- ordered Hf₀.₅Zr₀.₅O₂ [Pc], Si_{Hf}-Ta_{Hf}, polar orthorhombic phase, Hf and Zr in alternate (001) planes, charge 0, spin 1/2, about C1 symmetry, nucleus: O with 1 Ta at 2.10 Å, 2 Zr at 2.15 to 2.20 Å and 1 Hf at 2.26 Å, 2.1 Å from the atom with the most spin: HSE06 hybrid DFT (remark: this charge is never the stable one; the sign means little, as η is near 1) quadrupole coupling eQVzz/h of ¹⁷O 0.79 MHz, field-gradient asymmetry η 0.91
- Al₂O₃/GaN(0001) interface, Al atom (bonded to 1 H at 1.67 Å and 4 O at 1.82 to 1.93 Å; bonded to the added H; 2.0 Å into the amorphous Al2O3 from the interface at the Ga face (0001) of GaN) at an O vacancy with added 2 H (charge 0; 0.7 Å into the amorphous Al2O3 from the interface at the Ga face (0001) of GaN) in a stack: HSE06 hybrid DFT (remark: one small model of the interface; the glass has partly ordered) intrinsic-atomic-orbital (IAO) charge of Al (ground state) 1.19 e
- non-crystalline In-Ga oxide of metal composition In:Ga = 3:1, Ga atom (bonded to 4 O; 3.95 Å from the defect) at interstitial H (charge -1; as H on metal; nearest metals In at 1.8 Å, In at 1.9 Å, Ga at 2.8 Å, In at 3.1 Å and In at 3.4 Å): LAK on r2SCAN geometries (remark: such values missed their lab check; a learned potential made the glass; usually not the lowest form at this charge) quadrupole coupling C_Q of ⁷¹Ga 22.4 MHz
- monoclinic HfO₂, Rh_{Hf}, charge +2, spin 3/2, about C1 symmetry, nucleus: O with 1 Rh at 2.13 Å and 3 Hf at 2.20 to 2.45 Å, 2.13 Å from the atom with the most spin: DD-PBE0 on HSE06 geometries (remark: a lower, rearranged state exists) isotropic ¹⁷O hyperfine coupling a -4.56 MHz, axial ¹⁷O hyperfine coupling b (A∥ = a + 2b) -2.35 MHz, quadrupole coupling eQVzz/h of ¹⁷O -4.40 MHz, net spin on the atom (in its Voronoi cell) 0.067 electrons